Computed values

Q: What does LAK with a full core hole on r2SCAN geometries give for an O atom (neighbours Ga at 1.89 Å (which has 4 O), Ga at 1.90 Å (4 O), Ga at 1.97 Å (4 O); 3.83 Å from the defect) at an O vacancy (charge +2; the missing O was bonded to 2 In and 1 Ga; nearest metals In at 2.5 Å, Ga at 3.0 Å, In at 3.0 Å, Zn at 3.1 Å and In at 3.3 Å) in amorphous InGaZnO4 of low density (5.53 g/cm³) (remark: such values missed their lab check; a learned potential made the glass)?
A: The shift of the onset of the O K-edge absorption (relative to the same atom without the defect) is 0.67 eV and the shift of the centroid of the O K-edge absorption (relative to the same atom without the defect) is 0.04 eV.

Task: estimate the LAK with a full core hole on r2SCAN geometries result for an O atom (neighbours Ga at 1.92 Å (which has 5 O), Ga at 1.96 Å (3 O), Ga at 2.03 Å (5 O), Ga at 2.10 Å (5 O); 3.53 Å from the defect) at an O vacancy (charge 0; the missing O was bonded to 3 Ga; nearest metals Ga at 1.2 Å, Ga at 1.9 Å, Ga at 2.5 Å, Ga at 3.3 Å and Ga at 3.4 Å) in glassy Ga2O3 (remark: such values missed their lab check; a learned potential made the glass; includes a lasting rearrangement of the glass).
Answer: shift of the onset of the O K-edge absorption (relative to the same atom without the defect) 0.50 eV and shift of the centroid of the O K-edge absorption (relative to the same atom without the defect) 0.18 eV

Q: What does LAK with a full core hole on r2SCAN geometries give for an O atom (neighbours Zn at 2.00 Å (which has 4 O), In at 2.17 Å (6 O), In at 2.17 Å (5 O), In at 2.20 Å (5 O); 2.75 Å from the defect) at an O vacancy (charge +2; the missing O was bonded to 3 In and 1 Zn; nearest metals In at 2.3 Å, In at 2.3 Å, Zn at 2.6 Å, In at 2.6 Å and In at 3.7 Å) in amorphous multicomponent oxide with In, Ga and Zn cations in a mole ratio of 5:1:3 (remark: such values missed their lab check; a learned potential made the glass)?
A: The shift of the onset of the O K-edge absorption (relative to the same atom without the defect) is -0.54 eV and the shift of the centroid of the O K-edge absorption (relative to the same atom without the defect) is -0.02 eV.

Task: estimate the r2SCAN with a full core hole result for an O atom (neighbours In at 2.08 Å (which has 5 O), Zn at 2.12 Å (5 O), Zn at 2.15 Å (4 O), In at 2.21 Å (5 O); 2.87 Å from the defect) at an O vacancy (charge +2; the missing O was bonded to 2 In and 2 Zn; nearest metals In at 1.6 Å, Zn at 2.8 Å, In at 2.8 Å, Zn at 3.2 Å and Zn at 3.2 Å) in amorphous In-Zn oxide (In:Zn = 1:3) (remark: such values missed their lab check; a learned potential made the glass; includes a lasting rearrangement of the glass).
Answer: shift of the onset of the O K-edge absorption (relative to the same atom without the defect) -0.57 eV and shift of the centroid of the O K-edge absorption (relative to the same atom without the defect) -0.08 eV

Task: estimate the r2SCAN with a full core hole result for an O atom (of a hydroxyl; neighbours Zn at 2.01 Å (which has 6 O), In at 2.18 Å (5 O), In at 2.36 Å (6 O); H at 0.967 Å; 0.97 Å from the defect) at interstitial H (charge +1; as a hydroxyl; nearest metals Zn at 2.4 Å, In at 2.5 Å, Ga at 2.6 Å, Ga at 2.9 Å and In at 2.9 Å) in amorphous multicomponent oxide with In, Ga and Zn cations in a mole ratio of 3:1:2 (remark: such values missed their lab check; a learned potential made the glass; includes a lasting rearrangement of the glass).
Answer: shift of the onset of the O K-edge absorption (relative to the same atom without the defect) 1.69 eV and shift of the centroid of the O K-edge absorption (relative to the same atom without the defect) 0.71 eV

Q: What does r2SCAN with a full core hole give for the O atom (of those within 4 Å) whose 1s level changes most at an O vacancy (charge 0) in a-InGaO (In:Ga = 3:1) (remark: such values missed their lab check; a learned potential made the glass; some sites may ionize in a larger cell; some sites aren't minima in HSE06; some sites include a lasting rearrangement of the glass)?
A: The shift of the onset of the O K-edge absorption (relative to the same atom without the defect, mean over 14 sites) is -0.32 eV, the shift of the onset of the O K-edge absorption (relative to the same atom without the defect, lowest of 14 sites) is -0.88 eV, the shift of the onset of the O K-edge absorption (relative to the same atom without the defect, highest of 14 sites) is 0.40 eV, the scatter (1σ) of the shift of the onset of the O K-edge absorption (over 14 sites) is 0.36 eV, the shift of the onset of the O K-edge absorption (relative to the same atom without the defect, mean over the 5 sites where it's bonded to 2 In and 1 Ga) is -0.32 eV and the shift of the onset of the O K-edge absorption (relative to the same atom without the defect, mean over the 4 sites where it's bonded to 3 In) is -0.38 eV.

Q: What does r2SCAN with a full core hole give for an O atom (neighbours Ga at 1.87 Å (which has 4 O), In at 2.11 Å (4 O), In at 2.15 Å (5 O); 2.5 Å from the defect) at an O vacancy (charge 0; the missing O was bonded to 3 In; nearest metals In at 1.8 Å, In at 2.3 Å, In at 2.3 Å, In at 3.1 Å and In at 3.6 Å) in amorphous multicomponent oxide with In, Ga and Zn cations in a mole ratio of 10:1:1 (remark: such values missed their lab check; a learned potential made the glass; it may ionize in a larger cell)?
A: The shift of the onset of the O K-edge absorption (relative to the same atom without the defect) is -0.52 eV and the shift of the centroid of the O K-edge absorption (relative to the same atom without the defect) is -0.07 eV.

Q: What does r2SCAN with a full core hole give for an O atom (neighbours Zn at 1.87 Å (which has 4 O), Zn at 2.07 Å (4 O), In at 2.10 Å (5 O), Zn at 2.44 Å (5 O); 3.99 Å from the defect) at an O vacancy (charge 0; the missing O was bonded to 1 Ga and 2 Zn; nearest metals Ga at 1.5 Å, Zn at 1.7 Å, Zn at 1.7 Å, Zn at 3.4 Å and Zn at 3.4 Å) in amorphous In-Ga-Zn oxide (In:Ga:Zn = 1:1:4) (remark: such values missed their lab check; a learned potential made the glass)?
A: The shift of the onset of the O K-edge absorption (relative to the same atom without the defect) is -0.08 eV and the shift of the centroid of the O K-edge absorption (relative to the same atom without the defect) is -0.40 eV.

Q: What does LAK with a full core hole on r2SCAN geometries give for an O atom (neighbours Ga at 1.84 Å (which has 4 O), In at 2.08 Å (6 O), In at 2.10 Å (5 O); 2.47 Å from the defect) at an O vacancy (charge 0; the missing O was bonded to 3 In and 1 Ga; nearest metals Ga at 1.7 Å, In at 2.0 Å, In at 2.5 Å, In at 2.7 Å and In at 3.2 Å) in a-InGaO (In:Ga = 1:1) (remark: such values missed their lab check; a learned potential made the glass; it may ionize in a larger cell)?
A: The shift of the onset of the O K-edge absorption (relative to the same atom without the defect) is -0.44 eV and the shift of the centroid of the O K-edge absorption (relative to the same atom without the defect) is -0.12 eV.

Q: What does r2SCAN with half a core hole give for an O atom (neighbours Ga at 1.91 Å (which has 5 O), Zn at 1.94 Å (4 O), Zn at 2.07 Å (4 O), Zn at 2.22 Å (4 O); 3.93 Å from the defect) at an O vacancy (charge 0; the missing O was bonded to 3 In and 1 Ga; nearest metals Ga at 1.7 Å, In at 2.2 Å, In at 2.5 Å, In at 2.6 Å and Zn at 3.1 Å) in amorphous multicomponent oxide with In, Ga and Zn cations in a mole ratio of 1:3:2 (remark: such values missed their lab check; a learned potential made the glass)?
A: The shift of the onset of the O K-edge absorption (relative to the same atom without the defect) is 0.22 eV and the shift of the centroid of the O K-edge absorption (relative to the same atom without the defect) is -0.21 eV.

Task: estimate the LAK with a full core hole on r2SCAN geometries result for an O atom (of a hydroxyl; neighbours In at 2.15 Å (which has 6 O), In at 2.24 Å (5 O), In at 2.36 Å (6 O); H at 1.065 Å; 1.06 Å from the defect) at interstitial H (charge +1; as a hydroxyl; nearest metals In at 2.6 Å, In at 2.6 Å, In at 2.7 Å, In at 2.8 Å and In at 2.8 Å) in a-InZnO (In:Zn = 1:1) (remark: such values missed their lab check; a learned potential made the glass; includes a lasting rearrangement of the glass).
Answer: shift of the onset of the O K-edge absorption (relative to the same atom without the defect) 1.03 eV and shift of the centroid of the O K-edge absorption (relative to the same atom without the defect) 0.76 eV

Q: What does r2SCAN with half a core hole give for an O atom (neighbours Zn at 1.88 Å (which has 3 O), Ga at 1.97 Å (4 O), Zn at 2.04 Å (4 O), Zn at 2.07 Å (4 O); 2.38 Å from the defect) at an O vacancy (charge +2; the missing O was bonded to 1 Ga and 3 Zn; nearest metals Ga at 2.1 Å, Zn at 2.4 Å, Zn at 2.4 Å, Zn at 2.6 Å and Zn at 2.9 Å) in amorphous In-Ga-Zn oxide (In:Ga:Zn = 1:3:6) (remark: such values missed their lab check; a learned potential made the glass; includes a lasting rearrangement of the glass)?
A: The shift of the onset of the O K-edge absorption (relative to the same atom without the defect) is 0.54 eV and the shift of the centroid of the O K-edge absorption (relative to the same atom without the defect) is -0.27 eV.